Computed values

Calculations on Lu on Hf's site next to Y on Hf's site in monoclinic HfO2 in P21/c (charge -1, spin 1/2, about C1 symmetry, nucleus: Hf with 7 O at 2.05 to 2.21 Å, 2.1 Å from the atom with the most spin) with DD-PBE0 on HSE06 geometries (remark: this charge is never the stable one; the isotropic part lacks core polarization) yield a ¹⁷⁷Hf isotropic hyperfine parameter a_iso of -20.8 MHz and a dipolar ¹⁷⁷Hf hyperfine coupling constant T (A∥ = a_iso + 2T) of -0.78 MHz.